DFT results

TaNi2Ag (space group P4/mmm), on the lattice of VNi2Ag by HSE06 (remark: doubtful) => mean Fermi velocity ⟨v_F⟩ 6.467 10⁵ m/s
Mo2AlNi (space group Cmmm) by r2SCAN+rVV10 => mean Fermi velocity ⟨v_F⟩ 4.342 10⁵ m/s, electron spin polarization in an energy window around E_F -19.32 %, largest atomic spin magnetic moment 0.358 Bohr magnetons
LaIrNi (space group P-6m2, no. 187) by GAM => mean Fermi velocity ⟨v_F⟩ 1.655 10⁵ m/s, Voigt–Reuss–Hill shear modulus 34.52 GPa, VRH Young's modulus 92.10 GPa, single-crystal elastic constant C11 166.9 GPa, single-crystal elastic constant C12 103.2 GPa, single-crystal elastic constant C13 55.66 GPa
CaZn2In (space group P4/mmm, no. 123) by HSE06 (remark: doubtful) => mean Fermi velocity ⟨v_F⟩ 9.598 10⁵ m/s
TiZnIn2 (space group P4/mmm, no. 123), on the lattice of ScZnIn2 by HSE06 (remark: doubtful) => mean Fermi velocity ⟨v_F⟩ 6.578 10⁵ m/s
PtNiCu2 (space group I4/mmm, no. 139) by LDA (remark: doubtful) => mean Fermi velocity ⟨v_F⟩ 2.852 10⁵ m/s
Sc2PtAg (space group P4/mmm, no. 123) by PBEsol => mean Fermi velocity ⟨v_F⟩ 5.025 10⁵ m/s, Drude ħω_p (rms average over x, y and z) 5.839 eV, in-plane Drude plasma frequency 5.921 eV, intraband plasma energy for polarisation parallel to the c axis 5.670 eV, orientationally averaged ρλ figure of merit 8.436 10⁻¹⁶ Ω m², ρλ figure of merit for basal-plane transport 8.226 10⁻¹⁶ Ω m²
HfCu2Zn (space group P4/mmm, no. 123), on the lattice of HfIr2Zn by r2SCAN (remark: doubtful) => mean Fermi velocity ⟨v_F⟩ 4.048 10⁵ m/s
MgCuIn (space group I4mm, no. 107) by r2SCAN+rVV10 (remark: doubtful) => mean Fermi velocity ⟨v_F⟩ 9.980 10⁵ m/s
GaAg3 (space group Pm-3m) by rev-vdW-DF2 (remark: doubtful) => mean Fermi velocity ⟨v_F⟩ 11.17 10⁵ m/s
NbW2Mo (space group F-43m) by BLYP => mean Fermi velocity ⟨v_F⟩ 6.962 10⁵ m/s
VAg (space group P4/nmm, no. 129) by r2SCAN (remark: doubtful) => mean Fermi velocity ⟨v_F⟩ 3.493 10⁵ m/s
In3Al (space group Cmmm) by vdW-DF-cx (remark: doubtful) => mean Fermi velocity ⟨v_F⟩ 12.06 10⁵ m/s
RhPt3 (space group Pmmm, no. 47) by vdW-DF-C09 (remark: doubtful) => mean Fermi velocity ⟨v_F⟩ 3.112 10⁵ m/s
AgPdZn2 (space group P4/mmm, no. 123) by WC (remark: doubtful) => mean Fermi velocity ⟨v_F⟩ 9.477 10⁵ m/s
Zr2RuZn (space group P4/mmm, no. 123) by LDA (remark: doubtful) => mean Fermi velocity ⟨v_F⟩ 3.491 10⁵ m/s
TiNb2Ga (space group P4/mmm) by r2SCAN (remark: doubtful) => mean Fermi velocity ⟨v_F⟩ 2.816 10⁵ m/s
ordered Mg0.5Zn0.5Ag (space group P4/mmm, no. 123) by WC (remark: doubtful) => mean Fermi velocity ⟨v_F⟩ 12.76 10⁵ m/s
MgAu2Zn (space group P4/mmm) by TM (remark: doubtful) => mean Fermi velocity ⟨v_F⟩ 13.13 10⁵ m/s
ZrS (space group P4/nmm, no. 129), +1.6% biaxial strain in the (110) plane by HSE06 (remark: doubtful) => mean Fermi velocity ⟨v_F⟩ 5.110 10⁵ m/s
LiCu3 (space group Pmm2, no. 25) by rMS-RPBEl (remark: doubtful) => mean Fermi velocity ⟨v_F⟩ 7.971 10⁵ m/s
ordered Ta0.5Nb0.5Ni (space group P4/mmm, no. 123) by LDA (remark: doubtful) => mean Fermi velocity ⟨v_F⟩ 4.460 10⁵ m/s
ordered In0.5Ga0.5Te (space group P4/mmm, no. 123), at 3 GPa by AM05 (remark: doubtful) => mean Fermi velocity ⟨v_F⟩ 8.175 10⁵ m/s
CdCuZn2 (space group P4/mmm, no. 123) by AM05 (remark: doubtful) => mean Fermi velocity ⟨v_F⟩ 12.76 10⁵ m/s